| Crystal | Symmetry | Theory | Result |
|---|---|---|---|
| Al3As2Sb | P3m1 | PET-OMat-S+D3(BJ) (machine-learned potential) | lowest optical-branch frequency at the BZ center (negative for an imaginary mode) 49.32 1/cm |
| Pd5NiSi3 | Amm2 | GGA-PBEsol | density 9.248 g cm⁻³; mean nearest-neighbor separation 2.425 Å; a 3.307 Å; unit-cell parameter b 11.28 Å; unit-cell parameter c 6.500 Å; average first-shell bond length around the Pd site 2.630 Å |